First-principles data

HSE06 ΔSCF on r2SCAN+rVV10 geometries gives a C atom (in C2H5; bonded to 3 H and C) of reacted AlEt3 (split into C4H10Al (on O) and C2H5 (on Si)) on amorphous SiO2 with 4.1 Si-CH3 per nm² (coverage 0.69 per nm²) (remark: not checked against measurements; one small patch, and a learned potential made the glass; other products may be lower) a C 1s core-level shift with respect to C bound to 3 H and one C in gas-phase triethylaluminum of -0.30 eV.
r2SCAN+rVV10 gives the reaction OH(surface) + 1/2 F2(g) → F(surface) + 1/2 O2(g) + 1/2 H2(g) on hydroxylated monoclinic HfO2 (-111) slab, 2.3 terminal OH and 2.3 bridging OH per nm², 1.5 OH per nm² replaced by F (surface area of 1.31 nm² per cell) (remark: not checked against measurements) an integral reaction energy at this coverage, averaged from zero coverage of -0.90 eV.
ωB97M-V/SMD//B3LYP-D4 gives the first transition state (TS1) for H2PO4⁻ attack on In(OH)2(H2O)-OIn(OH)2(H2O) (a cluster representing In2O3) leading to In–O bond rupture in water (3 further explicit waters, etchant at 1 mol/L, a path on which the metal first binds the new group; at this point: In-O forms) a Wiberg index of the scissile In–O bond to the leaving group of 0.39, an intrinsic atomic orbital (IAO) charge on the In center of 1.59 e, a net atomic charge of the leaving O from IAO population analysis of -0.91 e and a WBI(In–O, forming) of 0.07.
r2SCAN ΔSCF on r2SCAN+rVV10 geometries gives a C atom (bonded to O and 2 C) of intact adsorbed acetylacetone (enol) on Ir(111), with a quarter layer of O in fcc hollows (2×2) (coverage 0.98 per nm²) (remark: not checked against measurements; a bond of the surface opens) a core-level C 1s binding-energy shift (relative to C bonded to O and 2 C in gaseous Hacac, 1.25, 1.43 and 1.50 Å from its heavy neighbours, after adding the adsorbate-free surface's work function) of -1.46 eV, an initial-state part of the C 1s shift (relative to C bonded to O and 2 C in gaseous Hacac, 1.25, 1.43 and 1.50 Å from its heavy neighbours, after adding the adsorbate-free surface's work function) of 1.30 eV and a final-state (screening) part of the C 1s shift (relative to C bonded to O and 2 C in gaseous Hacac, 1.25, 1.43 and 1.50 Å from its heavy neighbours, after adding the adsorbate-free surface's work function) of -2.76 eV.
r2SCAN+rVV10 gives polar orthorhombic (Pca21) ZrO2 with In on 6.25% of the cation sites and compensating vacancies on 1.56% of the O sites (stress-free, one quasi-random Zr30In2O63 cell, uniform polarization reversal through the tetragonal structure) (remark: this method missed its lab check; real films switch at far lower fields) an intrinsic switching field from the maximum slope of the energy path, forward of 8.1 MV/cm and an Ec,int from the path's maximum slope, backward direction of 8.8 MV/cm.
harmonic free energies on r2SCAN+rVV10//rev-vdW-DF2 predicts that an atomic fluorine overlayer on the Ni/Si-terminated (010) surface of NiSi (b < a < c setting) (in-plane cell area 1.16 nm²) (remark: not checked against measurements; rough, and ignores reactions; a lower bound, as no denser layer was counted) has an equilibrium surface density of the adlayer, 200 °C, 10 Pa F2 of 14.7 per nm², an equilibrium surface density of the adlayer, 300 °C, 10 Pa F2 of 14.7 per nm² and an equilibrium surface density of the adlayer, 400 °C, 10 Pa F2 of 14.7 per nm².
r2SCAN+rVV10 gives the P21/c monoclinic phase of HfO2 with Sr dopants at 3.12% of cation sites and charge-neutralizing O vacancies at 1.56% of sites (epitaxial constraint: polar phase (111), biaxial strain -2%, orientation of lowest energy for this phase, 1 SQS, Hf31SrO63) (remark: the monoclinic phase is strongly distorted) an average transverse effective charge Z*T of Sr of 2.69 e, an average transverse effective charge Z*T of Hf of 5.14 e and an average transverse effective charge Z*T of O of -2.57 e.
CCSD(T)//ωB97X-D3(BJ) predicts that the dissociative attachment of a free electron to LaCl2I (gas phase, products LaClI⁻ and Cl) (remark: not checked against measurements) has a thermochemical threshold at 0 K of 3.72 eV.
r²SCAN predicts that an Y_{Si} center in zinc-blende Ge0.5Si0.5 (ordered model, q = +1, Y relaxed off-site) (remark: rough, as its electronic state depends on the k-points) has an Y off-centering distance d_off of 0.85 Å.
r²SCAN gives a pair of substitutional Ti and S atoms on the Cu sublattice of copper (space group #225) (separated by 4.54 Å, their lattice sites by 4.37 Å, 2 host atoms adjacent to both, 108-site supercell) (remark: this method missed its lab check on indium's pairs in Cu and Ag) a pair binding energy (positive when binding is favorable) of 0.036 eV.
r²SCAN gives the (Si_{Zr} + H_{i}) complex in monoclinic zirconium oxide (space group #14) (charge +1, C1 symmetry, atom: the defect's Si, with 4 O as neighbours) a highest local vibrational mode (LVM) frequency with only this atom allowed to move of 662 cm^-1, a second-highest vibrational wavenumber from the single-atom partial Hessian (all other atoms frozen) of 653 cm^-1 and a lowest principal Einstein frequency of the atom with the rest of the lattice held fixed of 562 cm^-1.
PBE0-D3(BJ)//ωB97X-D3(BJ) predicts that the AlFBr + Br channel of gas-phase AlFBr2 dissociation (remark: not checked against measurements) has a bond dissociation energy at 0 K of 4.13 eV.
transition-state theory with Eckart tunneling on PBE0-D3(BJ)//ωB97X-D3(BJ) predicts that the reaction of WOF4 with N2H4 to form WO(NH2NH)F3 and HF in the gas phase (remark: the same calculation in ωB97M-V missed its lab check on rates) has a log₁₀ of the rate coefficient in cm³ molecule⁻¹ s⁻¹ at 100 °C in the high-pressure limit of -15.3, a log₁₀ of the rate coefficient in cm³ molecule⁻¹ s⁻¹ at 200 °C in the high-pressure limit of -15.2, a log₁₀ of the rate coefficient in cm³ molecule⁻¹ s⁻¹ at 300 °C in the high-pressure limit of -15.1 and a log₁₀ of the rate coefficient in cm³ molecule⁻¹ s⁻¹ at 400 °C in the high-pressure limit of -14.9.
PBE0-D3(BJ)//ωB97X-D3(BJ) predicts that the gas-phase dissociative electron attachment e⁻ + Si(OMe)4 → Si(OMe)3 + OCH3⁻ (remark: not checked against measurements) has a thermochemical threshold at 0 K of 3.64 eV.
rev-vdW-DF2 on r2SCAN+rVV10 geometries predicts that one He atom in P-doped silica glass (PSG, atomic P/Si = 1/8, Si32P4O74 supercell) (in the ring of 9 Si, 1 P and 10 O forming one cell's limiting constriction, whose centre lies 2.21 Å from the nearest atom of the undistorted network, shortest contact 2.41 Å for He···O) (remark: not checked against measurements; the glass is a bond-switching model) has an ETS − E_gas for permeation (TS: highest point of the easiest path through the glass, gas: free-gas reference state) of 0.23 eV and an Ea for diffusion (highest transition state on the easiest route through the glass vs. the most stable site) of 0.31 eV.
transition-state theory with Eckart tunneling on PBE0-D3(BJ)//ωB97X-D3(BJ) gives the gas-phase reaction between VOCl3 and SiH4 yielding the addition product V(SiH3)(OH)Cl3 (remark: not checked against measurements; may be far slower at low pressure) a log₁₀ of the rate coefficient in cm³ molecule⁻¹ s⁻¹ at 100 °C in the high-pressure limit of -34.5, a log₁₀ of the rate coefficient in cm³ molecule⁻¹ s⁻¹ at 200 °C in the high-pressure limit of -30.2, a log₁₀ of the rate coefficient in cm³ molecule⁻¹ s⁻¹ at 300 °C in the high-pressure limit of -27.3 and a log₁₀ of the rate coefficient in cm³ molecule⁻¹ s⁻¹ at 400 °C in the high-pressure limit of -25.1.
r2SCAN+rVV10 gives a hexagonal wurtzite GaN(0001) slab between the N-terminated (111) surfaces of two ZrN electrodes shorted together (8 cation planes thick, rock-salt ZrN strained to fit the film, abrupt single-domain model, at the interface that the polarization points toward) (remark: not checked against measurements) a number of contacts per unit area between film Ga and electrode N atoms of 11.4 per nm², a shortest Ga(film)–N(electrode) distance of 1.93 Å, an average Ga(film)–N(electrode) contact distance of 1.93 Å, a number of contacts per unit area between film Ga and electrode Zr atoms of 34.2 per nm², a shortest Ga(film)–Zr(electrode) distance of 3.51 Å and an average Ga(film)–Zr(electrode) contact distance of 3.53 Å.
binary-encounter-Bethe (BEB) theory on Hartree-Fock orbitals with an ωB97M-V threshold predicts that gaseous TiCl3(NEtMe) (name: trichloro(ethylmethylamido)titanium) (remark: not checked against measurements; Hartree-Fock's electronic state may differ from DFT's) has an electron-impact ionization rate constant (Maxwellian EEDF, Te = 2 eV) of 3.3e-16 m³/s, an electron-impact ionization rate constant (Maxwellian EEDF, Te = 3 eV) of 3.2e-15 m³/s, an electron-impact ionization rate constant (Maxwellian EEDF, Te = 5 eV) of 2.4e-14 m³/s and an electron-impact ionization rate constant (Maxwellian EEDF, Te = 10 eV) of 1.4e-13 m³/s.
binary-encounter-Bethe (BEB) theory on Hartree-Fock orbitals with an ωB97M-V threshold predicts that gaseous WF5(OiPr) (name: pentafluoro(isopropoxo)tungsten) (remark: not checked against measurements; Hartree-Fock's electronic state may differ from DFT's) has a peak total electron-impact ionisation cross-section of 16.0 Å² and an energy of the electron-impact ionisation cross-section maximum of 105 eV.
r²SCAN gives nickel diffusing by the vacancy mechanism in tantalum(IV) carbide (space group #225) (substitutional on the C site, paired with V_C) (remark: not checked against measurements; activation energies built on it missed their lab check) a migration energy for three-dimensional diffusion of 2.74 eV and an E_saddle,max (solute hops) − E_min (solute–vacancy pair) of 2.16 eV.
HSE06 (relaxed in HSE06) predicts that substitutional N at the O site in a-InGaZnO with In:Ga:Zn = 10:1:1 (Fermi level at the CB minimum, reservoirs ½N2 and ½O2) (remark: a learned potential made the glass; not checked against measurements, and a related check on crystals missed) has a formation energy standard deviation among defect sites, charge -1 of 0.31 eV.
harmonic transition-state theory on rev-vdW-DF2 gives the reaction Ru(Me-amd)* → Ru(CH3NC(CH3)NCH2)* + H* on Ru(10-15) (Me-amd: N,N'-dimethylacetamidinate) (remark: this method missed its lab check on barriers) a log10(k1/s⁻¹), forward step, T = 200 °C of 7.8, a log10(k1/s⁻¹), forward step, T = 300 °C of 8.7, a log10(k1/s⁻¹), forward step, T = 400 °C of 9.3 and a log10 kb (s⁻¹ per site, unit coverages) at 300 °C of 5.1.
ωB97M-V//ωB97X-D3(BJ) predicts that the homogeneous gas reaction RhCl3 + SiH2 → Rh(SiH2Cl)Cl2 (bond insertion) (remark: this method missed its lab check on activation energies; a ground state's spin is unsure) has an enthalpy of the singlet transition state for step 2 of 2 relative to the separated reactants at 298 K of -404.9 kJ/mol.
r2SCAN ΔSCF on HSE06 geometries gives a Si atom (bonded to 2 O at 1.61 to 1.63 Å and 2 Si at 2.33 to 2.34 Å; 0.5 Å into the Si from the Si/SiO2 interface at the channel's upper face) in a stack of HfO2/SiO2:N/Si(001) (remark: atoms' shifts narrowly missed their lab check; one small model of the interface; the frozen core made Si's shifts 12% too large in test molecules) a Si 2p BE shift (reference: mean Si⁰ peak position inside the Si layer) of 1.65 eV.